transition state of the gas-phase ligand exchange Co(Me-amd)2 + SiH2Cl2 → Co(Me-amd)Cl + SiH2ClN(C(CH3)(NCH3))(CH3), quartet path, step 2 of 2; Me-amd: N,N'-dimethylacetamidinate | ωB97X-D3(BJ) | r_Co–N (bond cleaved in the reaction): 2.00 Å | Mayer bond order of the Co–N bond broken in the reaction: 0.53 | r_Si–Cl (bond cleaved in the reaction): 2.33 Å | Mayer bond order of the Si–Cl bond broken in the reaction: 0.66 | cobalt–chlorine distance for the bond that the reaction forms: 2.36 Å | MBO of the Co–Cl bond that forms in the reaction: 0.50